According to r²SCAN+rVV10, the NbS$_{2}$/1L-HfSe$_{2}$ contact has an unrelaxed W$_{sep}$ of 0.272 J m⁻², an interface distance d of 3.30 Å, a work function Φ of the contact of 6.29 eV and a vacuum-level shift ΔE$_{vac}$ upon sheet adsorption of -0.368 eV.
At the r²SCAN+rVV10 level, the Pt(111)/1L-α-In$_{2}$Se$_{3}$ (octahedral In down) contact (remark: the sheet didn't stay whole) shows an unrelaxed W$_{sep}$ of 1.66 J m⁻², an interface distance d of 2.40 Å, a work function Φ of the contact of 5.85 eV and a vacuum-level shift ΔE$_{vac}$ upon sheet adsorption of -1.72 eV.
At the r²SCAN+rVV10 level, monolayer MoSSe (Se side down) on Tl(0001) shows an unrelaxed W$_{sep}$ of 0.462 J m⁻², an interface distance d of 3.19 Å, a work function Φ of the contact of 3.56 eV and a vacuum-level shift ΔE$_{vac}$ upon sheet adsorption of 1.27 eV.
According to r²SCAN+rVV10, the Y(0001)/1L-MoS$_{2}$ contact has an unrelaxed W$_{sep}$ of 1.95 J m⁻², an interface distance d of 2.30 Å, a work function Φ of the contact of 3.35 eV and a vacuum-level shift ΔE$_{vac}$ upon sheet adsorption of 1.38 eV.
According to r²SCAN+rVV10, monolayer SnO on Ag(111) has an unrelaxed W$_{sep}$ of 0.815 J m⁻², an interface distance d of 2.53 Å, a work function Φ of the contact of 4.53 eV and a vacuum-level shift ΔE$_{vac}$ upon sheet adsorption of -0.957 eV.
At the r²SCAN+rVV10 level, the Ti(0001)/1L-Sb$_{2}$Te$_{3}$ contact (remark: the sheet didn't stay whole) shows an unrelaxed W$_{sep}$ of 4.39 J m⁻², an interface distance d of 2.14 Å, a work function Φ of the contact of 4.61 eV and a vacuum-level shift ΔE$_{vac}$ upon sheet adsorption of -0.128 eV.
At the r²SCAN+rVV10 level, monolayer WSSe (Se side down) on TiC(100) shows an unrelaxed W$_{sep}$ of 0.424 J m⁻², an interface distance d of 3.28 Å, a work function Φ of the contact of 4.68 eV and a vacuum-level shift ΔE$_{vac}$ upon sheet adsorption of 0.527 eV.
According to r²SCAN+rVV10, monolayer TiS3 on NbS2 has an unrelaxed W$_{sep}$ of 0.311 J m⁻², an interface distance d of 3.29 Å, a work function Φ of the contact of 6.24 eV and a vacuum-level shift ΔE$_{vac}$ upon sheet adsorption of -0.596 eV.